ZnAuAgMgSr (C2); TM (remark: doubtful: it includes the strain energy of another functional's geometry); energy of mixing from SrMgAg2Zn and SrMgAu2Zn in the Imm2 structure -24.78 meV/atom